{"formula": "wurtzite AlN", "sg": "P63mc, hexagonal", "case": "O_N–O_N, charge -1, spin 1/2, about C1 symmetry, nucleus: Al with 3 N at 1.94 to 1.98 Å and 1 Al at 2.54 Å, 3.0 Å from the atom with the most spin", "xc": "r2SCAN on HSE06 geometries", "remark": "this charge is never the stable one", "quadrupole coupling eQVzz/h of ²⁷Al [MHz]": -9.16, "net spin on the atom (in its Voronoi cell) [electrons]": 0.156}